At the r2SCAN+rVV10 level, CsZrTe2(01-12) in R-3m, #166 shows a workfunction of 3.25 eV.
According to r2SCAN, the (211) surface of Sc4NiPd3 in Im-3m (no spin) has a workfunction of 3.47 eV.
At the r2SCAN level, the (001) surface of Mn7Si2B6 in I-4m2 shows a workfunction of 4.22 eV.
According to r2SCAN, BaCu4Ag(131) in Cmmm, #65 has a workfunction of 2.89 eV.
At the r2SCAN level, TaW3(110) in Fm-3m, #225 shows a workfunction of 4.78 eV.
According to r2SCAN, the (101) surface of Mo2NiRu in Pmmn (no spin) has a workfunction of 4.22 eV.
According to r2SCAN, the (111) surface of TiNiCu2 in I4/mmm (no spin) has a workfunction of 4.34 eV.
According to r2SCAN, HfTiWGa4(112) in I-4m2, #119 has a workfunction of 4.36 eV.
At the r2SCAN+rVV10 level, K2Hf6P3Te6(0001) in P-31m, #162 shows a workfunction of 1.39 eV.
According to r2SCAN, Fe2P-type Pd2Ge(30-32) has a workfunction of 4.65 eV.
According to r2SCAN+rVV10, 1T'-TaTe2(20-1) has a workfunction of 4.93 eV.
At the r2SCAN+rVV10 level, ordered Pd2In0.5Al0.5(010) in Pmn2_1, #31 shows a workfunction of 4.38 eV.
At the r2SCAN level, the (110) surface of NiPtSi2 in Pmc21 (no spin) shows a workfunction of 4.90 eV.
At the r2SCAN level, Ni4IrN(010) in Cmmm, #65 shows a workfunction of 4.84 eV.
At the r2SCAN+rVV10 level, the (11-20) surface of K3Pd8Hg in R3m shows a workfunction of 3.49 eV.
At the r2SCAN level, CuPS(011) in Pnma, #62 shows a workfunction of 5.29 eV.
According to r2SCAN, Pd5Pb3(021) in Pmma, #51 has a workfunction of 4.25 eV.
At the r2SCAN level, LaNi4B(11-22) in P6/mmm, #191 (NM calculation) shows a workfunction of 3.51 eV.
According to r2SCAN, Nb2S3(0001) in P-31m, #162 has a workfunction of 6.09 eV.
According to r2SCAN, Zr2Ni6Rh(021) in C2/m, #12 has a workfunction of 4.09 eV.
At the LDA level, CoTe(001) in P4/nmm, #129 (NM calculation) shows a workfunction of 4.29 eV.
According to r2SCAN, ordered In0.5Al0.5O(0001) in R-3m, #166 has a workfunction of 3.88 eV.
According to r2SCAN, Hf(11-20) in P6/mmm, #191 has a workfunction of 4.32 eV. In experiments on Hf (P63/mmc), the work function is 3.93 eV.
According to r2SCAN, Zr9O2N4(11-23) in P-3c1, #165 has a workfunction of 3.59 eV.